Computed values

With r²SCAN+U, we obtain for Ca₂CrF₆ in P4₂/mnm, no. 136 an electron mass (in the ab plane) of 4.2 m_e and an electron mass (along c) of 4.9 m_e.
Calculations on C12H26Br2N2O2 in P-1 with r²SCAN+rVV10 yield a hole mass (at 5° from [110]) of 1.9 m_e, a hole mass (at 7° from [1−10]) of 11 m_e and a hole mass (at 3° from the normal to the ab plane) of 24 m_e.
Calculations on CaRh₃Si₂ in Imma, no. 74 with r2SCAN yield an electrons per atom (filled shells, Rh 4d) of 8.5, a band centre from the Fermi level (filled shells, Rh 4d) of -2.70 eV, an electrons per atom (filled shells, Si 3p) of 2.8 and a band centre from the Fermi level (filled shells, Si 3p) of -3.97 eV.
Calculations on LaNbPO in P4/nmm, no. 129 with r2SCAN yield a reflectance (450 nm) of 49 %, a reflectance (550 nm) of 38 %, a reflectance (633 nm) of 33 % and a reflectance (650 nm) of 32 %.
Calculations on PdGe₂ in Pnnm, no. 58 with r2SCAN yield a wavelength (dip in reflectance) of 660 nm and a reflectance (dip in reflectance) of 49 %.
With r²SCAN+rVV10, we obtain for C₁₀H₆Ag₂N₁₀O₆ in C2/c, no. 15 an electron density of states mass of 9.8 m_e, an effective density of conduction states at 300 K of 7.7e+20 per cm³, a distance to the next conduction band of 0.00 eV, a hole mass of 6.9 m_e, a hole density of states mass of 6.1 m_e and an effective density of valence states at 300 K of 3.8e+20 per cm³.
Calculations on Cs2RbNbBr8 in P2/m with r²SCAN+rVV10 yield an energy above hull of 117 meV/atom, a cohesive energy of 3.19 eV/atom and a density of 3.71 g/cm³.
With r2SCAN, we obtain for La₆MgNi₂ in Immm, no. 71 a states at the Fermi level of 0.82 per eV per atom.
Calculations on YTiGe4 in Amm2 with r2SCAN yield a colour CIELAB (L*) of 78, a colour CIELAB (a*) of -1, a colour CIELAB (b*) of 0.00 and a colour CIELAB (C*) of 1.
Calculations on K₂GaAs₂ in P2₁/c, no. 14 with r²SCAN + SOC yield a valence spin splitting of 0.00 meV, a valence spin splitting coefficient α of 0.00 eV Å, a conduction spin splitting of 0.00 meV and a conduction spin splitting coefficient α of 0.00 eV Å.
With r²SCAN+rVV10, we obtain for FrRbAu4P2 in I-4m2 an energy of formation of -0.40 eV/atom.
With r2SCAN, we obtain for PbPdUO₆ in P3̄1c, no. 163 a distance to the next valence band of 0.46 eV.
Calculations on YPtSn in Pnma, no. 62 with r2SCAN yield a states at the Fermi level of 0.42 per eV per atom.
With r²SCAN+rVV10, we obtain for SbSCl in Pnma, no. 62 a distance to the next valence band of 0.39 eV.
With HSE06, we obtain for KNa2YCl6 in R3 a theoretical band gap of 6.84 eV.
Calculations on NaCmI4 in P-1 with r²SCAN+rVV10 yield a volume of 37.6 Å³/atom.